the study of a defect in HSE06 (in r2SCAN+rVV10's lattice) gives Ta replacing Si (Ta(Si)) in BaCdSiTe4 in P4/nbm, No. 125 a Ta donor level below the conduction band minimum (HSE06) of 0.83 eV and a HSE06 trap depth of the deepest defect level, relative to the nearest band edge of 0.83 eV.